Calculated properties

Calculations on a Ga atom (bonded to 6 O; 2.89 Å from the defect) at interstitial H (charge +1; as a hydroxyl; nearest metals Ga at 2.3 Å, Ga at 2.6 Å, Ga at 2.6 Å, Ga at 2.7 Å and Ga at 2.9 Å) in amorphous ternary oxide containing indium and gallium in a mole ratio of 1 to 5 with LAK on r2SCAN geometries (remark: such values missed their lab check; a learned potential made the glass) yield a ⁷¹Ga C_Q of -8.4 MHz. Calculations on Cu_6 on single-layer MoSe2 (no chemical reaction with the support) with GGA-PBEsol (remark: the same calculation in r2SCAN+rVV10 missed its lab check) yield an energy of the heaped or upright form less the flat-lying form of -0.27 eV.